{"compound": "α-digallium tetrabromide", "method": "SOGGA", "remark": "doubtful: it includes the strain energy of another functional's geometry", "formation enthalpy [eV atom⁻¹]": -0.83}
{"compound": "NbS", "space_group": "P3m1", "system": "Cu substituting for Nb, 1 in 18", "method": "vdW-DF3-opt1", "remark": "doubtful: it includes the strain energy of another functional's geometry", "substitutional energy [eV]": 1.57}